DFT results

Calculations on the gas-phase dissociation PH2(OMe) → PH(OMe) + H with B2GP-PLYP-D3(BJ)//ωB97X-D3(BJ) (remark: not checked against measurements) yield a BDE(0 K) of 3.20 eV.
Calculations on an O atom (neighbours Zn at 1.92 Å (which has 4 O), Zn at 2.08 Å (4 O), In at 2.14 Å (5 O), In at 2.15 Å (5 O); 3.33 Å from the defect) at an O vacancy (charge +2; the missing O was bonded to 3 In and 1 Zn; nearest metals Zn at 2.1 Å, In at 2.2 Å, In at 2.8 Å, In at 2.9 Å and Ga at 3.1 Å) in amorphous In-Ga-Zn-O (In:Ga:Zn = 2:1:1) (1 eV broadening, energy scale calibrated to ZnO's measured peak) with r2SCAN with half a core hole (remark: not checked against measurements; a learned potential made the glass; includes a lasting rearrangement of the glass) yield an O K-edge XAS peak cross-section (1st of 4 peaks) of 0.91 Mb, an absolute height of the 2nd of 4 peaks in the oxygen K-edge absorption spectrum of 0.84 Mb, an O K-edge absorption cross section at the 3rd of 4 peaks of 0.89 Mb and a maximum cross-section of the 4th of 4 peaks in the O K-edge absorption spectrum of 0.51 Mb.
Calculations on gaseous Mo(NtBu)F⁻ (triplet, anion of: (tert-butylimido)fluoromolybdenum) with PBE0-D3(BJ)//ωB97X-D3(BJ) (remark: the singlet is spin-contaminated, so the true gap is probably about twice this) yield a singlet–triplet electronic energy gap (ES − ET) of 0.30 eV.
Calculations on the reaction CCCC* → CCC* + C* on Rh(211) with optB88-vdW//rev-vdW-DF2 (remark: not checked against measurements) yield a reaction energy at infinite separation of the adsorbed species of -0.30 eV.
Calculations on the reaction Si2H6(g) → Si2H5* + H* (dissociative adsorption; Si2H5 goes to the Ge atom and H to the Sn atom) at the two atoms of one dimer (bare Ge and bare Sn) on otherwise H-terminated Ge(001)-(2×1) (2.56 nm² cell) with transition-state theory on HSE06-D3(BJ)//r2SCAN+rVV10 with a ωB97M-V cluster correction (remark: r2SCAN+rVV10 missed its lab check on barriers; a lower path may exist) yield a base-10 logarithm of the per-site rate (s⁻¹, per free site) of barrier crossing from the gas at 1 Torr and 300 °C of -4.3, a base-10 logarithm of the per-site rate (s⁻¹, per free site) of barrier crossing from the gas at 1 Torr and 400 °C of -3.4, a base-10 logarithm of the per-site rate (s⁻¹, per free site) of barrier crossing from the gas at 1 Torr and 500 °C of -2.6, a log10(k/s⁻¹) from the adsorbed state at 300 °C of 1.7, a log10(k/s⁻¹) from the adsorbed state at 400 °C of 3.3 and a log10(k/s⁻¹) from the adsorbed state at 500 °C of 4.5.
With LAK, we obtain for a stack of monoclinic HfO2(010) between Mo(110) electrodes (remark: one small model of the interface) an areal density of electrons transferred to the electrode (Bader) of -1.82 per nm².
Calculations on a Br atom (in Br2Hf; bonded to Hf; one of 2 alike) of the adsorbed product of the step O-H* + O-HfBr3* → (O)2HfBr2* + HBr (earlier: HfBr4 binds at O-H and loses Br as HBr) on amorphous SiO₂ with a surface OH density of 4.1 nm⁻² (coverage 0.69 per nm²) with r2SCAN ΔSCF on r2SCAN+rVV10 geometries (remark: not checked against measurements; one small patch, and a learned potential made the glass; the surface is metastable, as it has a lower form; the product may have lower forms) yield a Br 3d5/2 core-electron binding energy shift (ΔCEBE) relative to Br bound to Hf in an isolated HfBr₄ molecule of -0.64 eV, an initial-state part of BE(Br 3d5/2) − BE(3d5/2 of Hf-bonded Br in HfBr₄ gas) of -0.25 eV and a final-state component ΔE_final of the Br 3d5/2 shift from Br bonded to Hf in HfBr₄ gas of -0.39 eV.
Calculations on antipolar orthorhombic (Pbca) HfO₂ doped with 12.5 cat.% In, charge-compensated by oxygen vacancies on 3.12% of the O sites (stress-free, one quasi-random Hf28In4O62 cell) with DFT-PBEsol (remark: not checked against measurements) yield a total energy relative to the ferroelectric orthorhombic phase (Pca21) of -9.6 meV per formula unit.
With RPA+rSE@PBEsol//r2SCAN+rVV10, we obtain for GaMe3 adsorbed on hydroxylated monoclinic HfO2(-111), with 2.3 terminal OH and 2.3 bridging OH per nm² (coverage 0.76 per nm², intact) (remark: not checked against measurements) an adsorption energy (negative if bound) of -1.33 eV.
With optB86b-vdW on r2SCAN geometries, we obtain for substitutional silicon on the carbon site in cubic TiC (space group Fm3̄m, cubic) (rich limits set by the pure elements or spontaneous vacancies, ignoring other compounds) (remark: not checked against measurements) a heat of solution of bulk silicon at the Ti-rich limit of 2.42 eV and a heat of solution of bulk silicon at the C-rich limit of 3.28 eV.
With PBEsol on r2SCAN geometries, we obtain for a single Al impurity in carbon-doped silicon oxide (SiCOH) with 25% CH₂ bridging (charge 0, mean over cells' lowest sites) (remark: not checked against measurements; the glass is a bond-switching model) a dissolution energy relative to bulk Al of 2.31 eV and a solution energy relative to an isolated Al atom of -1.50 eV.
Calculations on Al in place of one Ti atom 0.2 Å below the Si/Ti-terminated Ti5Si3(0001) surface with RPBE on rescaled rev-vdW-DF2 geometries (remark: the same calculation in rev-vdW-DF2 missed its lab check on pure metals; reference state: run without spin, though it may be magnetic) yield a seg. energy (ref. like site at depth 5.1 Å, negative favors this site) of -1.06 eV.
With scalar-relativistic LDA, we obtain for the isolated neutral P–Au diatomic system (lowest electronic state found, relative to the separate atoms) (remark: not checked against measurements) an energy relative to the separated atoms at R = 2 Å of -3.343 eV.
With DD-PBE0, we obtain for hydrogen interstitial (H_i) in a-In-Ga-Zn-O with In:Ga:Zn = 3:1:1 (168-atom sample no. 7, Fermi level at the conduction band minimum, against ½H2) (remark: a learned potential made the glass; the activation energy is too high, to judge by measurements) a combined formation (lowest) and long-range migration energy, E_f + Eb, in the +1 charge state of 0.13 eV.
Calculations on bulk tetragonal (P4mm) BaTiO3 (at -2.2% biaxial strain in its (001) plane) with PBEsol on r2SCAN+rVV10 geometries (remark: not checked against measurements) yield an optical permittivity normal to (001) of 5.24.
With HSE06 (partly with r2SCAN force constants) + T-matrix and Boltzmann transport, we obtain for La on C's site in 4H-SiC (space group P63mc) (4H polytype, hexagonal (h) C site, charge -1, La relaxed off the site, no free-carrier scattering, 1e20 defects/cm³) (remark: the same calculation in r2SCAN missed its lab check on dopants that give free carriers; the defect's scattering is probably a little low; from a small supercell, whose images affect the defect strongly) a mean phonon-defect scattering rate τ⁻¹ at 2 THz from the force-constant perturbation VK alone of 0.40 ns⁻¹, a mean phonon-defect scattering rate τ⁻¹ at 3 THz from the force-constant perturbation VK alone of 2.5 ns⁻¹, a mean phonon-defect scattering rate τ⁻¹ at 4 THz from the force-constant perturbation VK alone of 10 ns⁻¹, a mean phonon-defect scattering rate τ⁻¹ at 6 THz from the force-constant perturbation VK alone of 110 ns⁻¹, a mean phonon-defect scattering rate τ⁻¹ at 8 THz from the force-constant perturbation VK alone of 250 ns⁻¹ and a mean phonon-defect scattering rate τ⁻¹ at 12 THz from the force-constant perturbation VK alone of 190 ns⁻¹.